DFT results

the gas-phase dissociation RuMe2⁻ → RuMe⁻ + CH3
functional: ωB97M-V//ωB97X-D3(BJ)
remark: not checked against measurements; a ground state's spin is unsure; spin-contaminated
ΔE_diss(0 K): 2.65 eV